First-principles data

According to PBE, LiSbSe2 (space group #141) (biaxially strained by -0.75% in the (100) plane) has a volume of 23.8 Å³ per atom.
According to PET-MAD-S 1.6+D3(BJ) (machine-learned potential), Al3ScN4 (space group #215) (uniaxial strain ∥ [110]: +1.6%) has a volume of 11.4 Å³ per atom.